{"compound": "La3FeNiAu2", "space_group": "Cm", "method": "DFT-PBEsol", "remark": "not the ground state", "mean atomic volume [Å³ per atom]": 23.3}
{"compound": "Ga2Sr2Si2PN5", "space_group": "#1", "method": "DFT-r2SCAN", "crystallographic density Dx [g cm⁻³]": 4.606, "mean distance to the closest neighbouring atom [Å]": 1.946, "unit-cell edge length a [Å]": 5.504, "b-axis length [Å]": 5.720, "lattice parameter c [Å]": 6.089, "mean distance between the Ga site and its first-shell neighbors [Å]": 1.971}
{"compound": "Hg3MgS2Se2", "space_group": "#42", "method": "r2SCAN+D3(BJ)", "formation energy per atom [eV per atom]": -0.57}
{"compound": "Ga2TeSe", "space_group": "R3m", "system": "+3% biaxial strain in the (0001) plane", "method": "DFT (LDA)", "mean atomic volume [Å³ per atom]": 26.9}
{"compound": "CaNaAt3", "space_group": "#194", "system": "at p = 3 GPa", "method": "r2SCAN+D4", "remark": "without LO-TO splitting", "maximum zone-center phonon frequency (no LO-TO splitting) [cm-1]": 278}
{"compound": "MoCl6", "space_group": "#162", "method": "HSE06+D3", "unit-cell edge length a [Å]": 6.214, "lattice parameter c [Å]": 5.695, "crystallographic density Dx [g cm⁻³]": 2.691, "mean distance to the closest neighbouring atom [Å]": 2.277, "minimum distance from Mo to its nearest neighbors [Å]": 2.277, "distance from Mo to its farthest first-shell neighbor [Å]": 2.277}
{"compound": "chalcopyrite-type CuPN2", "system": "(110) biaxial strain, ε = -2.4%", "method": "DFT-HSE06", "calculated lowest direct band-gap energy E_dir [eV]": 3.612}
{"compound": "Ni9SnMn2", "space_group": "#164", "method": "DFT-r2SCAN", "magnetic moment [μB per atom]": 0.99}
{"compound": "CdPt3", "space_group": "#65", "method": "DFT-HSE06", "formation energy per atom [eV per atom]": -0.28}
{"compound": "Ni3Al", "space_group": "Fm-3m", "method": "DFT-PBEsol", "mean atomic volume [Å³ per atom]": 11.0}
{"compound": "Nb3CuAu2Zn6", "space_group": "Cmmm", "method": "DFT (LDA)", "near-Fermi-level density of states (DOS, window half-width ≈ 0.4 eV) [states/eV per atom]": 0.412}
{"compound": "dolomite (MgCaC2O6)", "system": "uniaxial [0001] strain of +0.5%", "method": "DFT-r2SCAN", "lowest zone-centre optic mode frequency (negative when imaginary) [cm-1]": 153.0, "κl,avg (300 K) [W/m-K]": 7.597, "phonon thermal conductivity κph in the plane normal to c at 300 K [W/m-K]": 8.052, "κL,c(300 K) [W/m-K]": 6.685, "mean phonon thermal conductivity κph at 300 K, excluding phonon-isotope scattering [W/m-K]": 7.648, "experiment": "unstrained MgCaC2O6 (dolomite, R-3): thermal conductivity = 5.5 W/(m K) (polycrystal, 298 K), thermal conductivity = 4.7 W/(m K) (single crystal, in the basal plane, 298 K), thermal conductivity = 4.3 W/(m K) (single crystal, along c, 298 K)"}
{"compound": "AlMo2C", "space_group": "#166", "method": "DFT-PBEsol", "formation energy per atom [eV per atom]": -0.14}
{"compound": "B4PAsSb2", "space_group": "#38", "method": "vdW-DF3-opt2", "lowest zone-centre optic mode frequency (negative when imaginary) [cm-1]": 95.56}
{"compound": "AlNi2AgO4", "space_group": "#121", "system": "(110) biaxial strain, ε = +2.4%", "method": "DFT-PBEsol", "largest local magnetic moment (spin contribution) [μB]": 1.490, "strain energy [meV atom⁻¹]": 6.771, "average in-plane normal stress (+ tensile, − compressive) [GPa]": 3.894}
{"compound": "Ga5MoSc2", "space_group": "#107", "method": "PET-OMat-S (machine-learned potential)", "lowest zone-centre optic mode frequency (negative when imaginary) [cm-1]": 58.08}